V_O near the interface of orthorhombic Hf₀.₅Zr₀.₅O₂ with its (100) face on amorphous SiO₂, 0.4 Å into the orthorhombic Hf₀.₅Zr₀.₅O₂ layer from interface 2, coordinated by 1 Hf plus 1 Zr by HSE06 (remark: one site in one model; a metastable level; this method missed its lab check) -> vertical level above valence band of orthorhombic Hf0.5Zr0.5O2 (charge +1 to 0) 5.52 eV, Franck-Condon shift in the final state of the +1 → 0 charge transition 1.00 eV, vertical level above valence band of orthorhombic Hf0.5Zr0.5O2 (charge 0 to +1) 3.45 eV, Franck-Condon shift in the final state of the 0 → +1 charge transition 1.07 eV, ΔQ between the relaxed geometries of charge states +1 and 0 3.6 amu^½ Å